When the ligand-exchange pathway from NbF5 + Al(C2H5)3 to Nb(C2H5)F4 + Al(C2H5)2F in the gas phase is calculated with ωB97M-V//ωB97X-D3(BJ) (remark: not checked against measurements), the 298 K reaction enthalpy is -53.5 kJ/mol, the Gibbs free energy of reaction at 100 °C and 1 bar is -61.6 kJ/mol, the Gibbs free energy of reaction at 200 °C and 1 bar is -63.9 kJ/mol, the Gibbs free energy of reaction at 300 °C and 1 bar is -66.3 kJ/mol and the Gibbs free energy of reaction at 400 °C and 1 bar is -68.7 kJ/mol.
We ran a collision-limit estimate on r²SCAN-D4//PBE0-D3(BJ) on the gas-phase reaction WCl5(py) → WCl5 + pyridine (py: pyridine) (remark: not checked against measurements; spin-orbit coupling is treated only roughly) and found that its log10(k∞,max/s⁻¹) at 200 °C is 5.7, its log10(k∞,max/s⁻¹) at 300 °C is 7.9 and its log10(k∞,max/s⁻¹) at 400 °C is 9.5.